Crystal, Case, Theory, Remark, ΔE_ads relative to the clean surface (positive = weaker adsorption) [eV]
CH3OH on (0001)-oriented ruthenium with a preadsorbed MeCp density of 1.9 × 10¹⁴ cm⁻², slab area 1.59 × 10⁻¹⁴ cm² per cell, optB88-vdW//rev-vdW-DF2, the same calculation in rev-vdW-DF2 missed its lab check on clean surfaces; the clean surface's cell may differ in width, 0.14
N2 adsorbed on Ir(111) precovered with 1.9 (Cp) per nm², 1.61 nm² cell, RPBE//rev-vdW-DF2, the same calculation in rev-vdW-DF2 missed its lab check on clean surfaces; the layer has a lower arrangement that the search missed; the clean surface's cell may differ in width, 0.20
"NH2* on Rh(111) bearing 2.5 pre-adsorbed N,N′-dimethylacetamidinate (Me-amd) ligands per nm²", "1.57 nm² cell, Me-amd: N,N'-dimethylacetamidinate", RPBE//rev-vdW-DF2, the same calculation in rev-vdW-DF2 missed its lab check on clean surfaces; the clean surface's cell may differ in width, 0.24
Co(iPr-dad)2 adsorbed on Si-terminated CoSi2(111) precovered with 16.1 Si per nm², "1.49 nm² cell, iPr-dad: 1,4-diisopropyl-1,4-diazabutadiene", optB88-vdW//rev-vdW-DF2, the same calculation in rev-vdW-DF2 missed its lab check on clean surfaces; it binds differently on the clean surface, -0.10
CH3CHOH adsorbed on Mo(110) precovered with 10.7 CO per nm², 1.12 nm² cell, r²SCAN+rVV10//rev-vdW-DF2, "the same calculation in rev-vdW-DF2 missed its lab check on clean surfaces; includes a transfer of charge that depends on the cell, and is probably overstated; it binds differently on the clean surface", 0.83